With HSE06 hybrid DFT, we obtain for ordered Mg0.5Zn0.5InSn in Ibam, orthorhombic (remark: doubtful: it includes the strain energy of another functional's geometry) an energy of formation of 0.01 eV/atom.
With DFT (PBEsol), we obtain for ordered Hf0.5ZrTi0.5N in Amm2, orthorhombic an energy of formation of -1.40 eV/atom.
Calculations on BePb5S4Te2 in P3m1, trigonal with r2SCAN meta-GGA yield an energy of formation of -0.44 eV/atom.
Calculations on Pt6Mn5Cu in C2/m, monoclinic with MACE-MPA-0 (machine-learned potential) (remark: not the ground state) yield an energy of formation of -0.28 eV/atom.
With SevenNet-0 (machine-learned potential), we obtain for HfZr2Se3Te2S in Cm, monoclinic (remark: doubtful: it includes the strain energy of another functional's geometry) an energy of formation of -1.21 eV/atom.
Calculations on Ag4IrPtNi2Al8 in Fmm2, orthorhombic with DFT (PBEsol) yield an energy of formation of -0.43 eV/atom.
With WC, we obtain for ordered In0.8Ga0.2P0.8Sb0.2 in Imm2, orthorhombic an energy of formation of -0.16 eV/atom.
Calculations on Mn2Pt3Ni2 in Cm, monoclinic with DFT (PBEsol) yield an energy of formation of -0.09 eV/atom.
With SevenNet-0 (machine-learned potential), we obtain for Ta3CoNi2Si3 in P3m1 an energy of formation of -0.20 eV/atom.
Calculations on Mg2LiAlTe4 in I-42m, tetragonal with optPBE-vdW yield an energy of formation of -0.86 eV/atom.
With PET-OMat-S (machine-learned potential), we obtain for MgLi2SiS4 in Ama2 an energy of formation of -0.99 eV/atom.
Calculations on SrAu2B2 in Fddd, orthorhombic with HSE06 hybrid DFT (remark: doubtful: it includes the strain energy of another functional's geometry) yield an energy of formation of 0.21 eV/atom.
Calculations on Ga4Al3As3Sb4 in R3m, rhombohedral with MACE-MPA-0 (machine-learned potential) yield an energy of formation of -0.24 eV/atom.
With r2SCAN meta-GGA, we obtain for VTe (vanadium monotelluride) in Cmcm, orthorhombic (remark: doubtful: it includes the strain energy of another functional's geometry) an energy of formation of -0.54 eV/atom.
Calculations on RbBaCl3 in P4/mbm, tetragonal with PET-OMAD-S (machine-learned potential) yield an energy of formation of -2.27 eV/atom.
With PBEsol+D3, we obtain for La2BiAs in P4/mmm an energy of formation of -1.23 eV/atom.
With r2SCAN meta-GGA, we obtain for Cs3K2AuSb2 in R-3m, rhombohedral an energy of formation of -0.63 eV/atom.
With MACE-MPA-0 (machine-learned potential), we obtain for ordered Sn0.5Ge0.5O2 in P2_1/c, monoclinic an energy of formation of -1.77 eV/atom.
With PET-OMat-S+D3(BJ) (machine-learned potential), we obtain for CuAgCdSiSe2Te2 in Aem2, orthorhombic an energy of formation of -0.19 eV/atom.
Calculations on TiMoFe2As4 in Pm, monoclinic with HSE06 hybrid DFT yield an energy of formation of -0.40 eV/atom.
With DFT (PBEsol), we obtain for Rh4Ni2In2BC in I4/mmm an energy of formation of -0.27 eV/atom.
With DFT (PBEsol), we obtain for Ba2TiSnO6 in Pmm2, orthorhombic an energy of formation of -2.76 eV/atom.
With r2SCAN meta-GGA, we obtain for In2B2N3Sb in Imm2, orthorhombic an energy of formation of 0.03 eV/atom.
Calculations on FeS2I in C2/m, monoclinic with SOGGA (remark: doubtful: it includes the strain energy of another functional's geometry) yield an energy of formation of -0.29 eV/atom.